DFT-r2SCAN gives Mg2O6SiSn (R3, no. 146) an excess enthalpy over a mechanical mixture of R-3 MgSiO3 and R-3 MgSnO3 of 35.84 meV per atom.